First-principles data

When the gas-phase ion-pair formation e⁻ + SiHMe → SiH⁺ + CH3⁻ + e⁻ is calculated with CCSD(T)//ωB97X-D3(BJ) (remark: not checked against measurements), the thermochemical threshold energy at 0 K is 10.97 eV.

We ran rev-vdW-DF2//r2SCAN+rVV10 on the reaction Hf* + 4 F* + 2 HBr(g) → Hf vacancy + HfF2Br2(g) + 2 HF(g) at a top Hf atom (originally bonded to 5 F and 1 O) on a-HfO₂ surface, F surface density 6.7 nm⁻² (simulation cell with a 1.19 nm² cross-section parallel to the surface) (remark: r2SCAN+rVV10 missed its lab check on which materials etch; one patch of a glass that a learned potential made; the surface is metastable, as it has a lower form) and found that its overall reaction energy per atom removed is 3.84 eV.

We ran PBE0-D3(BJ)/SMD//B3LYP-D4 with no outer waters on the aqueous-phase conversion of [Ga(H₂O)₆]³⁺ to [GaF(H₂O)₅]²⁺ by coordination of F⁻ and loss of H₂O (remark: the same calculation in ωB97M-V/SMD missed its lab check; the method's mean absolute error on like measurements is 8.8 log units) and found that its log10 of the binding constant at 25 °C is 23.5.

We ran r2SCAN+rVV10 on r2SCAN geometries on Al_i in amorphous MgSiO₃ (defect charge +3, ensemble average over cells) (remark: not checked against measurements; a learned potential made the glass; a lower path may be missing) and found that its barrier to migrate 10 Å from its lowest site is 4.03 eV.

When the reaction MoO2Cl2 → MoO2Cl* + Cl* at a full inhibitor layer of pivalic acid (bound by tBuCOOH → C5H9O* + O* + ½ H2; 2.6 per nm²) on clean Mo(110) (lateral cell area 1.54 nm², under 10 Pa of gas) is calculated with transition-state theory on optB88-vdW//r2SCAN+rVV10 (remark: not checked against measurements; from a constrained structure, not a true saddle; the product can fall back, so it assumes a further step that takes 1 s; the top may be a constrained point on the way into the layer; with estimated vibrations), the log10 of the net rate per site in s⁻¹, ignoring competing reactions (250 °C) is -3.8, the log10 of the net rate per site in s⁻¹, ignoring competing reactions (400 °C) is -6.2 and the log10 of the net rate per site in s⁻¹, ignoring competing reactions (550 °C) is -7.6.

When Ir on Al's site in α-Al2O3 (space group R-3c) (net spin 0 μB at charge 0 and 1 μB at charge -1) is calculated with HSE06 hybrid DFT (remark: such values missed their lab check), the relaxation energy (charge 0, from the geometry of charge -1) is 1.84 eV, the Huang Rhys factor (charge 0, from the geometry of charge -1) is 26, the effective phonon energy (charge 0, along the 0/-1 configuration coordinate) is 65 meV, the relaxation energy (charge -1, from the geometry of charge 0) is 1.80 eV, the Huang Rhys factor (charge -1, from the geometry of charge 0) is 28 and the effective phonon energy (charge -1, along the 0/-1 configuration coordinate) is 57 meV.

When a free-standing (112) nanofilm (thickness 0.45 nm) of tetragonal TaAs (space group I4₁md) (4 atomic planes, top and bottom surfaces differ, upper one terminated by Ta) is calculated with PBEsol on rescaled r2SCAN geometries (remark: this method missed its lab check on elements' work functions; counted from a Fermi level inside its gap), the work function (mean of the top and bottom faces) is 4.55 eV.

When an Y-for-Zr substitution in monoclinic ordered Hf₀.₅Zr₀.₅O₂ (space group Pc) (atomically ordered alloy, global-minimum geometry for each charge state q) is calculated with r2SCAN meta-GGA (remark: not checked against measurements), the relaxation volume (charge -1, Fermi level at the valence band top) is 6.6 Å³, the relaxation volume (charge -1, Fermi level at the conduction band bottom) is 4.5 Å³, the slope of the formation energy with tensile biaxial strain in the (001) plane (charge -1, Fermi level at the valence band top) is -107 meV/% and the slope of the formation energy with tensile strain under uniaxial stress along [100] (charge -1, Fermi level at the valence band top) is -5 meV/%.

We ran RPBE ΔSCF on r2SCAN+rVV10 geometries on a C atom (in C6H18N3Si; bonded to 3 H and N; C-N 1.48 Å; one of 5 alike) of reacted SiH(NMe2)3 (split into C6H18N3Si (on Ru) and H (on Ru)) on clean Ru(0001) (coverage = 0.99/nm2) (remark: its lab check passed, but had no case like this; other products may be lower) and found that its core-level C 1s binding energy (from the Fermi level, calibrated to one measured line) is 285.38 eV.

We ran TASK on r2SCAN geometries on the 3C polytype of SiC (F-43m) in which tin substitutes for 1.56% of the carbon atoms (7.6×10²⁰ dopants per cm³) (periodically doped with neutral impurities, r2SCAN cell parameters from before doping, excluding SOC) (remark: not checked against measurements) and found that its shift on doping of the lowest level into which the conduction band edge splits is -0.201 eV, its spectral weight of the lowest level into which the conduction band edge splits is 32 %, its shift on doping of the second-lowest level into which the conduction band edge splits is 0.058 eV and its spectral weight of the second-lowest level into which the conduction band edge splits is 65 %.

We ran r2SCAN+rVV10 on a parallel bilayer of WSe2 sliding from AbA BcB to AbA CaC stacking (under a vertical pressure of 0.5 GPa, sites lettered from the bottom, anions in capitals) (remark: not checked against measurements) and found that its lattice constant (fixed at the lone layer's) is 3.303 Å, its change in the electrostatic potential step (vacuum above minus below) is 108.9 mV, its switchable 2D polarization (half the magnitude of the change in the vertical dipole per area) is 0.482 pC/m, its sliding barrier is 17.53 meV per unit cell, its sliding barrier per area is 1.855 meV/Å² and its peak interlayer shear stress is 489 MPa.

When gaseous GaCl2Br⁺ (doublet, cation of: bromodichlorogallium) is calculated with ωB97X-D3(BJ), the zero-point energy is 0.093 eV.

We ran rev-vdW-DF2 on ring-C6 adsorbed on Al/Ni-terminated NiAl(110) (ring-C6: a ring of bare carbon atoms) (remark: this method missed its lab check) and found that its formation energy (against CH4(g) and H2(g)) is 12.86 eV.

When gaseous ReOCl2⁻ (singlet, anion of: dichlorooxorhenium) is calculated with ωB97X-D3(BJ), the harmonic wavenumber (mode 1 of 6 in ascending order) is 87 cm-1, the harmonic wavenumber (mode 2 of 6 in ascending order) is 158 cm-1, the harmonic wavenumber (mode 3 of 6 in ascending order) is 167 cm-1, the harmonic wavenumber (mode 4 of 6 in ascending order) is 354 cm-1, the harmonic wavenumber (mode 5 of 6 in ascending order) is 357 cm-1 and the harmonic wavenumber (mode 6 of 6 in ascending order) is 1014 cm-1.

We ran B2GP-PLYP-D3(BJ)//ωB97X-D3(BJ) on the gas-phase dissociative electron attachment e⁻ + Mo(MeCp)(CO)2(NO) → Mo(CO)2(NO) + MeCp⁻ (remark: not checked against measurements; the double hybrid and the other functionals disagree; spin-contaminated) and found that its thermochemical threshold energy at 0 K is 4.39 eV.

When a Cu-for-Rh substitution in orthorhombic RhSi (space group Pnma) is calculated with RPBE (remark: not checked against measurements), the formation energy relative to that of Cu's most stable site (extreme Rh-rich limit, where a native defect costs no energy) is 2.32 eV, the formation energy relative to that of Cu's most stable site (extreme Si-rich limit, where a native defect costs no energy) is 0.00 eV and the formation energy relative to that of Cu's most stable site (chemical potentials midway between their two extremes) is 0.00 eV.

When the Cu–vacancy complex (Cu_Al–Vac_Al) in fcc Al (lowest-energy state along the hop path) is calculated with RPBE (remark: a rival form or path lies close; the same calculation in PBEsol missed its lab check), the relaxation volume is -10.6 Å³.

We ran r2SCAN-D4//ωB97X-D3(BJ) on the gas-phase dissociation TaF4Cl → TaF4 + Cl (remark: not checked against measurements) and found that its bond dissociation energy at 0 K is 4.39 eV.

We ran LAK ΔSCF on r2SCAN geometries on a hydroxyl's O at interstitial H (charge +1) in amorphous InZnO_x (In/Zn = 1/1) (remark: a learned potential made the glass; without the cell's charged background, about 0.2 eV higher per unit of positive charge; some sites aren't minima in HSE06; most sites include a lasting rearrangement of the glass) and found that its core-level O 1s binding-energy shift (relative to its element's mean in the defect-free film, mean over 15 sites) is 1.64 eV, its core-level O 1s binding-energy shift (relative to its element's mean in the defect-free film, lowest of 15 sites) is 0.75 eV, its core-level O 1s binding-energy shift (relative to its element's mean in the defect-free film, highest of 15 sites) is 2.34 eV, its core-level O 1s binding-energy shift (relative to its element's mean in the defect-free film, mean over the 5 sites where it's bonded to 2 In and 1 Zn) is 1.50 eV, its core-level O 1s binding-energy shift (relative to its element's mean in the defect-free film, mean over the 4 sites where it's bonded to 3 In) is 1.75 eV and its core-level O 1s binding-energy shift (relative to its element's mean in the defect-free film, mean over the 3 sites where it's bonded to 1 In and 2 Zn) is 1.93 eV.

We ran r2SCAN meta-GGA on a Zn atom (bonded to 4 O; 3.96 Å from the defect) at an O vacancy holding one H (charge -1; as H on metal; the missing O was bonded to 2 In, 1 Ga and 1 Zn; nearest metals Zn at 1.7 Å, Ga at 1.7 Å, In at 2.0 Å, In at 2.3 Å and Zn at 3.2 Å) in InGaZnO₄ quenched into the amorphous state at 3 K ps⁻¹ (remark: such values missed their lab check; a learned potential made the glass; it may ionize in a larger cell; metals trap two of the electrons, and in HSE06 such forms are almost never as stable as charge +1) and found that its quadrupole coupling C_Q of ⁶⁷Zn is -20.6 MHz and its field-gradient asymmetry η is 0.38.

We ran HSE06 ΔSCF on r2SCAN+rVV10 geometries on a surface Si atom (bonded to 3 N, and to N of the adsorbate; 0.1 Å below the adsorbate-free surface's top heavy atom) beside the adsorbed product of the step Hf(NEtMe)4 → Hf(NEtMe)3* + NEtMe* on bare (0001) β-Si₃N₄ (coverage = 0.67/nm2) (remark: its lab check passed, but had no case like this; the surface is metastable, as it has a lower form; the product may have lower forms) and found that its core-level Si 2p3/2 binding energy (from the vacuum level of the adsorbate-free surface, calibrated to one measured line) is 106.18 eV and its core-level Si 2p3/2 binding-energy shift (relative to the substrate's own line) is -0.63 eV.

When Si–C bond hydrolysis of the low-k SiCOH model cluster Si(OH)F₂-CH₃ in liquid water (extra explicit H2O: 3, medium: pure water, path: associative, not the lowest found) is calculated with DLPNO-CCSD(T)/CBS//B3LYP-D4 plus ωB97M-V/SMD solvation (remark: this method missed its lab check), the Gibbs energy barrier at 25 °C (largest rise from the reactants or any minimum reached first) is 178.5 kJ/mol.

We ran DFT (PBEsol) on perovskite-type SrHfO₃ ((001) epitaxial film at a biaxial misfit strain of -1%, P21/m phase, pseudocubic axes chosen so that a ≤ b) (remark: not checked against measurements) and found that its lattice constant a is 4.031 Å, its lattice constant b is 4.031 Å, its lattice constant c is 4.101 Å, its volume per formula unit is 66.63 Å³, its mean bond angle at the anions that join octahedra is 155.9 degrees and its largest deviation of a cell angle from 90° is 0.4 degrees.

We ran ωB97X-D3(BJ) on the transition state of the gas-phase ligand exchange In(CH3)3 + Si2H6 → InH(CH3)2 + CH3SiH2SiH3 (singlet path) and found that its In-C distance (breaking bond) is 2.38 Å, its In-C Mayer bond order (breaking bond) is 0.44, its Si-H distance (breaking bond) is 1.67 Å, its Si-H Mayer bond order (breaking bond) is 0.53, its In-H distance (forming bond) is 1.86 Å and its In-H Mayer bond order (forming bond) is 0.38.

When Al migration by the vacancy mechanism in HfN (space group Fm-3m) (on N's site, paired with a vacancy of N) is calculated with RPBE on r2SCAN geometries (remark: the same calculation in r2SCAN missed its lab check), the activation energy of diffusion at a fixed vacancy concentration is 2.40 eV.

When the V_Ni–O complex in cubic Ni₃Al (space group Pm-3m) (O adjacent to 4 Ni) is calculated with RPBE on rescaled r2SCAN geometries (remark: not checked against measurements; run without spin, though r2SCAN would give the crystal moments), the binding energy of interstitial O to the vacancy (positive if they attract, without zero-point energy) is 1.15 eV and the binding energy of interstitial O to the vacancy (positive if they attract, with zero-point energy from r2SCAN) is 1.16 eV.

We ran rev-vdW-DF2 on CH₃C(C)CH₃ adsorbed on the Si-terminated TaSi₂(10-12) surface and found that its shortest bond from adsorbate C to surface Si is 1.86 Å, its shortest bond from adsorbate C to surface Ta is 2.31 Å and its longest C-C bond length within the adsorbate is 1.53 Å.

When the gas-phase dissociative ionization e⁻ + SiHMe(OEt)2 → SiH(OEt)2⁺ + CH3 + 2 e⁻ is calculated with ωB97M-V//ωB97X-D3(BJ) (remark: not checked against measurements), the thermochemical threshold energy at 0 K is 10.16 eV.

When the S–Co pair (neutral atoms, isolated) (lowest electronic state found, relative to the separated-atom limit) is calculated with scalar-relativistic ωB97M-V (remark: not checked against measurements), the interaction energy (1.1 Å apart) is 33.36 eV, the interaction energy (1.2 Å apart) is 20.37 eV, the interaction energy (1.3 Å apart) is 11.81 eV, the interaction energy (1.4 Å apart) is 5.788 eV, the interaction energy (1.5 Å apart) is 1.875 eV and the interaction energy (1.6 Å apart) is -0.585 eV.

When heavily doped SiGe (F-43m) with 3.12% substitution of Si by Sn ([Sn] = 7.3×10²⁰ cm⁻³) (neutral dopants arranged periodically in an ordered alloy, fixed undoped r2SCAN cell, without spin-orbit interaction) is calculated with HSE06 on r2SCAN geometries (remark: not checked against measurements), the shift of the valence band edge on doping (aligned at the host's cores) is 0.035 eV, the spectral weight kept by the valence band edge is 98 %, the share of the valence band edge on Sn is 3.4 %, the shift of the conduction band edge on doping (aligned at the host's cores) is -0.001 eV, the spectral weight kept by the conduction band edge is 98 % and the share of the conduction band edge on Sn is 1.8 %.

When a substrate-free cubic CeO₂ film (Fm-3m fluorite phase, (110) orientation, 8 cation layers) (O → NH substitution, 2 per 42 Å² on each side) is calculated with r2SCAN+rVV10 (remark: not checked against measurements), the surface energy (mean of both faces, relative to the crystal and free NH3 and H2O at 0 K) is 2.42 J/m², the energy relative to the bulk cubic (fluorite, Fm-3m) phase and free NH3 and H2O at 0 K is 787.7 meV per cation and the energy change from the bare film (per O replaced by NH, taking up NH3 and giving off H2O, negative if favorable) is 1.286 eV.

When the aqueous cleavage of the Si-O bond of SiF3-OSi(OH)2F (a cluster model of SiO2) by H3PO4 (3 further explicit waters, etchant at 1 mol/L, associative path) is calculated with r2SCAN-D4/SMD//B3LYP-D4 (remark: this method missed its lab check; the change with temperature is unreliable), the log10 of the Eyring rate per bond in s⁻¹ (80 °C, 1 mol/L of etchant) is 6.7 and the log10 of the Eyring rate per bond in s⁻¹ (160 °C, 1 mol/L of etchant) is 5.6.